DFT results

When MnSi2Ti2 in C2/m is calculated with r²SCAN, the ρ is 4.78 g cm⁻³, the formation energy with respect to competing phases is 90 meV per atom, the cohesive energy (E_coh) is 5.02 eV/atom and the total density of states (TDOS) at EF is 0.55 per eV per atom.
We ran r²SCAN on Hf3In2OsPt4 in P4/mmm and found that its ρ is 15.89 g cm⁻³, its formation energy with respect to competing phases is 92 meV per atom, its cohesive energy (E_coh) is 6.31 eV/atom and its total density of states (TDOS) at EF is 0.38 per eV per atom.
When LiBa2ReN4 in P21/m is calculated with r²SCAN, the ρ is 6.29 g cm⁻³, the formation energy with respect to competing phases is -134 meV per atom and the cohesive energy (E_coh) is 5.05 eV/atom.
When FeSi2Ti2 in P4/mbm is calculated with r²SCAN, the ρ is 4.93 g cm⁻³, the cohesive energy (E_coh) is 5.34 eV/atom and the total density of states (TDOS) at EF is 0.42 per eV per atom.
When Ni2SnSeS3 in Amm2 is calculated with r²SCAN, the ρ is 5.34 g cm⁻³, the formation energy with respect to competing phases is 70 meV per atom and the cohesive energy (E_coh) is 3.83 eV/atom.
We ran r²SCAN+rVV10 on Cu2HfTe3 in C2/m and found that its ρ is 7.70 g cm⁻³, its formation energy with respect to competing phases is 87 meV per atom, its cohesive energy (E_coh) is 4.20 eV/atom and its total density of states (TDOS) at EF is 0.06 per eV per atom.
When BRe3Si2Zr3 in P-62m is calculated with r²SCAN, the ρ is 10.90 g cm⁻³, the formation energy with respect to competing phases is 73 meV per atom, the cohesive energy (E_coh) is 6.86 eV/atom and the total density of states (TDOS) at EF is 0.54 per eV per atom.
When Cl6IP in P1 is calculated with PBE+D3, the ρ is 2.36 g cm⁻³. Experiment gives Cl6IP (tetragonal, P-421m) a density of 2.53 g/cm³ (single crystal, X-ray density from lattice constants, X-ray diffraction).